* rhombohedral Ag3Rb2CsAsP in R3m, no. 160: PET-OMat-S (machine-learned potential) isotropic aggregate V_S 1.061 km/s, Debye temperature derived from elastic moduli 112.1 K
* monoclinic In7P3AsSb3 in Cm, no. 8, neutral P_In defect (site 6 of 7), 42-atom cell, chemical potentials of the pure elements: TM (remark: doubtful: it includes the strain energy of another functional's geometry) formation energy 2.25 eV